DFT results

beryllium mercury sulfide (BeHg3S4) (P-43m) by MACE-MPA-0 (machine-learned potential) → bulk modulus K 57 GPa
B2AsSb (R3m), on the lattice of B2PSb by PBEsol → bulk modulus K 158 GPa
Fe2Pt3Pd7 intermetallic (C2/m) by EAM (force field) → bulk modulus K 236 GPa
Hf5Ru4Co intermetallic (P4/mmm) by MACE-MPA-0 (machine-learned potential) → bulk modulus K 182 GPa
beryllium copper sulfide (BeCu3S4) (P-43m) by N12 → bulk modulus K 96 GPa
La2Ni3MnGa4 (P-4m2) by r2SCAN → bulk modulus K 95 GPa
Nb2MoGa2 intermetallic (P4/mbm) by PET-OMAD-S (machine-learned potential) → bulk modulus K 180 GPa
ordered Sr2.5Ca0.5Li2 (P4/mmm) by PET-OMat-S (machine-learned potential) → bulk modulus K 12 GPa
TiZr3Rh4 (Pmmm) by PET-OMat-S (machine-learned potential) → bulk modulus K 161 GPa
La3Mg4Y intermetallic (P4/mmm), on the lattice of Sr3Mg4Y by PBEsol → bulk modulus K 24 GPa
Pd2Cu3In2 intermetallic (C2/m) by MACE-MPA-0 (machine-learned potential) → bulk modulus K 111 GPa
V2Rh2In intermetallic (I4/mmm) by MACE-MPA-0 (machine-learned potential) → bulk modulus K 153 GPa
Ba2Pd6GeAs (R-3m) by PET-OMat-S (machine-learned potential) → bulk modulus K 81 GPa
molybdenum aluminum oxide (MoAlO2) (R-3m) by PET-MAD-S 1.6 (machine-learned potential) → bulk modulus K 241 GPa
NbAl5 intermetallic (R32) by PBEsol → bulk modulus K 111 GPa
NbCo6Cu5 intermetallic (Cmmm) by SevenNet-l3i5 (machine-learned potential) → bulk modulus K 196 GPa